Simulation summary

Formula  Symmetry  Case  Theory  Remark  Top optical phonon [cm-1]
Hf2MnIn  No. 123  -  GGA-PBEsol  without LO-TO splitting  196
ZrTa5C4  P3m1  -  HSE06  without LO-TO splitting  669
YSc2InN4  No. 10  -  MACE-MPA-0 (machine-learned potential)  without LO-TO splitting  583
Ti2MnAu9  No. 123  -  PET-OMat-S (machine-learned potential)  without LO-TO splitting  179
LiBGeO4  No. 82  +1% biaxial (110) strain at constant perpendicular cell length  GGA-PBEsol  without LO-TO splitting  912
AsSCl  No. 2  -  rVV10  without LO-TO splitting  341
Ta2RhPt  No. 65  -  MACE-MPA-0 (machine-learned potential)  without LO-TO splitting  199
Fe3ZnCd2  No. 123  -  LDA  without LO-TO splitting  268
Ga4AlAs5  I-4  -  r²SCAN  without LO-TO splitting  352
LaAuS2  No. 58  -  MACE-MPA-0 (machine-learned potential)  without LO-TO splitting  329
Y2TiN3  No. 65  -  GGA-PBEsol  without LO-TO splitting  576
IrPtPdSi3  No. 99  -  MACE-MPA-0 (machine-learned potential)  doubtful: it relaxed to a cell whose proportions differ from the given one's by over 8%; without LO-TO splitting  327
CdSb2  I4122  -  PET-MAD-S 1.6 (machine-learned potential)  without LO-TO splitting  177
C4H4N6Te5  P21/c  -  rVV10  without LO-TO splitting  3503
Ta2NiMo6  No. 12  -  PET-OMat-S (machine-learned potential)  without LO-TO splitting  248
Nb5VRhNi  No. 25  -  PET-OMat-S (machine-learned potential)  without LO-TO splitting  307